At the r²SCAN level, moly disilicide (I4/mmm) (C11b phase, tensile loading in the [001] direction with the other stresses relaxed, hydrostatic pressure fixed at 8 GPa, stress and strain measured from the hydrostatically loaded state) (remark: past the first instability in r2SCAN) shows a volumetric strain at a tensile strain of 12.5% of 7.5 %, a volumetric strain at a tensile strain of 15% of 9.0 %, a volumetric strain at a tensile strain of 17.5% of 10.5 %, a volumetric strain at a tensile strain of 20% of 11.9 %, a volumetric strain at a tensile strain of 22.5% of 13.5 % and a volumetric strain at a tensile strain of 25% of 14.8 %.

At the r²SCAN level, titanium mononitride (Fm-3m) (relaxed [111] tensile loading at a fixed hydrostatic pressure of −2 GPa, stress and strain measured from equilibrium at that pressure) (remark: past the first instability in r2SCAN) shows a volumetric strain at a tensile strain of 15% of 9.1 %, a volumetric strain at a tensile strain of 17.5% of 10.9 %, a volumetric strain at a tensile strain of 20% of 12.8 %, a volumetric strain at a tensile strain of 22.5% of 14.8 %, a volumetric strain at a tensile strain of 25% of 16.8 % and a volumetric strain at a tensile strain of 27.5% of 18.9 %.

At the r²SCAN level, InP (F-43m) (in uniaxial strain normal to (110), lateral lattice held) shows a volumetric strain at a tensile strain of 18% of 18.0 %, a volumetric strain at a tensile strain of 21% of 21.0 %, a volumetric strain at a tensile strain of 24% of 24.0 %, a volumetric strain at a tensile strain of 27% of 27.0 % and a volumetric strain at a tensile strain of 30% of 30.0 %.

According to r²SCAN, germanium (Fd-3m) (under (001)[100] shear, all other stress components relaxed) has a change in volume when sheared to 1.4% strain of 0.0 %, a change in volume when sheared to 3.5% strain of 0.0 %, a change in volume when sheared to 7% strain of 0.2 %, a change in volume when sheared to 10.5% strain of 0.4 %, a change in volume when sheared to 14% strain of 0.6 % and a change in volume when sheared to 17.5% strain of 0.6 %.

At the r²SCAN level, an ordered alloy with antimony at a site fraction x = 1/4 on the arsenic sublattice of gallium(III) arsenide (F-43m) (neutral Ga4As3Sb supercell, space group P-43m, (111)[11-2] shear, all other stress components relaxed) shows a change in volume when sheared to 21% strain of -0.8 %, a change in volume when sheared to 24.5% strain of -1.2 %, a change in volume when sheared to 28% strain of -1.7 %, a change in volume when sheared to 31.5% strain of -2.4 %, a change in volume when sheared to 35% strain of -3.2 % and a change in volume when sheared to 38.5% strain of -4.0 %.

According to r²SCAN, aluminium nitride (P63mc) (wurtzite-type, sheared along [2-1-10] on (0001) with the remaining stresses relaxed to zero) has a change in volume when sheared to 21% strain of -0.9 %, a change in volume when sheared to 24.5% strain of -1.5 %, a change in volume when sheared to 26.1% strain of -1.8 %, a change in volume when sheared to 28% strain of -2.3 % and a change in volume when sheared to 31.5% strain of -3.3 %.

At the r²SCAN level, silicon dioxide (P3121) (α-quartz, uniaxial compression along [10-10], all other stress components relaxed) shows a dilatation ΔV/V0 at an applied compressive strain of 23% of -14.6 % and a dilatation ΔV/V0 at an applied compressive strain of 24% of -14.2 %.

At the r²SCAN level, hafnium dioxide (P21/c) (baddeleyite-type, a < b < c setting, β = 100°, isotropic in-plane tensile strain in (100), stress-free along the normal) shows a ΔV/V0 at 5.2% biaxial strain of 7.2 %, a ΔV/V0 at 5.5% biaxial strain of 16.2 % and a ΔV/V0 at 6% biaxial strain of 17.1 %.

According to r²SCAN, carbon (Fd-3m) (one-dimensional strain normal to (110), laterally clamped) has a volumetric strain at a tensile strain of 18% of 18.0 %.

At the r²SCAN level, BAs (F-43m) (in tension along [110], other stresses relaxed) shows a volumetric strain at a tensile strain of 30% of 17.4 %.

According to r²SCAN, elemental silicon (Fd-3m) (sheared along [11-2] on (111) with all other stress components relaxed to a constant 2 GPa hydrostatic tension, stress and strain in excess of their hydrostatic values) has a change in volume when sheared to 21% strain of -1.4 %, a change in volume when sheared to 24.5% strain of -2.0 %, a change in volume when sheared to 28% strain of -2.8 %, a change in volume when sheared to 31.5% strain of -3.6 %, a change in volume when sheared to 35% strain of -4.5 % and a change in volume when sheared to 38.5% strain of -5.5 %.

According to r²SCAN, Ta (Im-3m) (in shear on (112) along [11-1], other stresses relaxed) has a change in volume when sheared to 11.4% strain of 0.4 %, a change in volume when sheared to 12.2% strain of 0.5 %, a change in volume when sheared to 14% strain of 0.7 %, a change in volume when sheared to 17.5% strain of 1.1 %, a change in volume when sheared to 21% strain of 1.5 % and a change in volume when sheared to 24.5% strain of 1.9 %.